Crystal  Case  Method  Remark  Result
amorphous HfO₂ with 6.7 OH/nm²  tris(cyclopentadienyl)lanthanum adsorbed, 1.19 nm² surface unit cell, gas-phase pressure of 10 Pa  transition-state theory on rev-vdW-DF2//r2SCAN+rVV10  not checked against measurements; one patch of a glass that a learned potential made  log10 of the equilibrium fractional coverage by the intact molecule, ignoring reactions (250 °C) -2.9
clean TiN(100) surface  reaction RuCpEt(CO)2 → Ru(C5H5)(CO)2* + Et* (RuCpEt(CO)2 = dicarbonyl(cyclopentadienyl)(ethyl)ruthenium) at a full inhibitor layer of aniline (bound by aniline → C6H6N* + ½ H2; 4.5 per nm²), less one molecule per cell,, 1.78 nm² surface unit cell, gas-phase pressure of 10 Pa  transition-state theory on rev-vdW-DF2//r2SCAN+rVV10  not checked against measurements; the product can fall back, so it assumes a further step that takes 1 s; with estimated vibrations  log10 of the net rate per site in s⁻¹, ignoring competing reactions (150 °C) -20.7; log10 of the net rate per site in s⁻¹, ignoring competing reactions (250 °C) -19.6; log10 of the net rate per site in s⁻¹, ignoring competing reactions (350 °C) -18.8
methylated a-SiO₂ representing SiOCH, with surface densities of 2.8 nm⁻² for Si-CH₃ and 1.4 nm⁻² for OH  bis(N,N'-diisopropylacetamidinato)cobalt adsorbed, A = 1.45 nm² per cell  ωB97M-V//r2SCAN+rVV10  not checked against measurements; one patch of a glass that a learned potential made; the slab may have a lower form  molecular adsorption energy (negative if bound) -1.18 eV
bare W(110)  reaction [C4H10Si]H* + Hf(NMe2)4 → [C4H10Si]Hf(NMe2)3* + HNMe2 (Hf(NMe2)4 = tetrakis(dimethylamido)hafnium) at a full inhibitor layer of butylsilane (bound by SiH3(nBu) → SiC4H11* + ½ H2; 4.7 per nm²), 1.48 nm² cell, gas at 10 Pa  transition-state theory on r2SCAN+rVV10  not checked against measurements; from a constrained structure, not a true saddle; the final products' energy is unknown; with estimated vibrations  log10 of the net rate per site in s⁻¹, ignoring competing reactions (150 °C) -57.6; log10 of the net rate per site in s⁻¹, ignoring competing reactions (250 °C) -47.9; log10 of the net rate per site in s⁻¹, ignoring competing reactions (350 °C) -41.3